Compound & Space group & System & Functional & Remark & Result \\
\hline
antiperovskite Na3OCl & - & N_O defect & r2SCAN with HSE06 band edges & - & zero phonon line (hole capture at charge -1) 2.96 eV; relaxation energy (hole capture at charge -1) 0.99 eV; mean phonon energy (hole capture at charge -1) 28 meV; lower bound on the Huang Rhys factor (hole capture at charge -1) 34.9; classical barrier to nonradiative capture (hole capture at charge -1) 0.99 eV; emission peak if radiative (hole capture at charge -1) 1.98 eV \\
ZnTbCsSe3 & No. 63 & Va_Tb defect & r2SCAN+rVV10 with HSE06 band edges & further charges may be stable & zero phonon line (electron capture at charge -2) 1.35 eV; relaxation energy (electron capture at charge -2) 0.46 eV; mean phonon energy (electron capture at charge -2) 18 meV; lower bound on the Huang Rhys factor (electron capture at charge -2) 26.0; classical barrier to nonradiative capture (electron capture at charge -2) 0.43 eV; emission peak if radiative (electron capture at charge -2) 0.89 eV \\
MgEr2Se4 spinel & - & Cr_Mg defect & r2SCAN+rVV10 with HSE06 band edges & - & zero phonon line (electron capture at charge +1) 1.47 eV; relaxation energy (electron capture at charge +1) 0.39 eV; mean phonon energy (electron capture at charge +1) 23 meV; lower bound on the Huang Rhys factor (electron capture at charge +1) 17.0; classical barrier to nonradiative capture (electron capture at charge +1) 0.73 eV; emission peak if radiative (electron capture at charge +1) 1.07 eV \\
orthorhombic diantimony triselenide & No. 62 & Se_Sb defect, 4c site (0.03, 0.25, 0.17) & r2SCAN+rVV10 with HSE06 band edges & further charges may be stable & zero phonon line (electron capture at charge +1) 0.86 eV; relaxation energy (electron capture at charge +1) 0.70 eV; mean phonon energy (electron capture at charge +1) 11 meV; lower bound on the Huang Rhys factor (electron capture at charge +1) 61.9; classical barrier to nonradiative capture (electron capture at charge +1) 0.01 eV \\
Hf4CaSr3O12 & No. 6 & Eu_Ca defect & r2SCAN with HSE06 band edges & Its formation energy is below zero at every Fermi level, so either the crystal takes up this defect in bulk, or a competing phase that would limit it isn't listed & zero phonon line (hole capture at charge 0) 3.05 eV; relaxation energy (hole capture at charge 0) 0.87 eV; mean phonon energy (hole capture at charge 0) 50 meV; lower bound on the Huang Rhys factor (hole capture at charge 0) 17.4; classical barrier to nonradiative capture (hole capture at charge 0) 1.37 eV; emission peak if radiative (hole capture at charge 0) 2.18 eV \\
low quartz (silicon(IV) oxide) & - & H_O defect & HSE & - & zero phonon line (hole capture at charge 0) 5.01 eV; relaxation energy (hole capture at charge 0) 1.47 eV; mean phonon energy (hole capture at charge 0) 84 meV; classical barrier to nonradiative capture (hole capture at charge 0) 2.14 eV; emission peak if radiative (hole capture at charge 0) 3.54 eV; emission width at 300 K (hole capture at charge 0) 0.86 eV \\
γ-calcium orthosilicate & - & F_O defect, 4c site (0.04, 0.25, 0.7) & r2SCAN with HSE06 band edges & - & zero phonon line (hole capture at charge -1) 4.31 eV; relaxation energy (hole capture at charge -1) 1.62 eV; mean phonon energy (hole capture at charge -1) 66 meV; classical barrier to nonradiative capture (hole capture at charge -1) 1.12 eV; emission peak if radiative (hole capture at charge -1) 2.69 eV; emission width at 300 K (hole capture at charge -1) 0.83 eV \\
TiZrBa2O6 & No. 225 & F_O defect & r2SCAN with HSE06 band edges & further charges may be stable & zero phonon line (hole capture at charge 0) 3.66 eV; relaxation energy (hole capture at charge 0) 0.84 eV; mean phonon energy (hole capture at charge 0) 82 meV; lower bound on the Huang Rhys factor (hole capture at charge 0) 10.1; classical barrier to nonradiative capture (hole capture at charge 0) 2.39 eV; emission peak if radiative (hole capture at charge 0) 2.83 eV \\
Be3SrO4 & No. 190 & Li_Sr defect & r2SCAN with HSE06 band edges & further charges may be stable & zero phonon line (electron capture at charge 0) 4.11 eV; relaxation energy (electron capture at charge 0) 1.24 eV; mean phonon energy (electron capture at charge 0) 83 meV; lower bound on the Huang Rhys factor (electron capture at charge 0) 14.9; classical barrier to nonradiative capture (electron capture at charge 0) 1.66 eV; emission peak if radiative (electron capture at charge 0) 2.87 eV \\
BaAl(BO3)F2 (barium aluminum borate difluoride) & No. 190 & Va_O defect & r2SCAN with HSE06 band edges & further charges may be stable & zero phonon line (hole capture at charge +1) 4.25 eV; relaxation energy (hole capture at charge +1) 3.37 eV; mean phonon energy (hole capture at charge +1) 74 meV; lower bound on the Huang Rhys factor (hole capture at charge +1) 45.6; classical barrier to nonradiative capture (hole capture at charge +1) 0.06 eV \\
Ga7BN8 & No. 8 & Ga_N defect, crystallographic site 4b, atomic coordinates (0.08, 0.28, 0.53) & r2SCAN with HSE06 band edges & further charges may be stable & zero phonon line (hole capture at charge +1) 1.74 eV; relaxation energy (hole capture at charge +1) 0.78 eV; mean phonon energy (hole capture at charge +1) 51 meV; lower bound on the Huang Rhys factor (hole capture at charge +1) 15.2; classical barrier to nonradiative capture (hole capture at charge +1) 0.30 eV; emission peak if radiative (hole capture at charge +1) 0.96 eV \\
rock-salt strontium monoxide & - & Na_Sr defect & r2SCAN with HSE06 band edges & further charges may be stable & zero phonon line (electron capture at charge 0) 3.97 eV; relaxation energy (electron capture at charge 0) 0.82 eV; mean phonon energy (electron capture at charge 0) 38 meV; lower bound on the Huang Rhys factor (electron capture at charge 0) 21.5; classical barrier to nonradiative capture (electron capture at charge 0) 3.01 eV; emission peak if radiative (electron capture at charge 0) 3.15 eV \\